DFT results

Within r2SCAN+SOC, O1 V1 [No. 189] (in the unit cell of TiO) (remark: doubtful) is found to have a largest magnitude of the atomic orbital moment μL of 0.047 Bohr magnetons.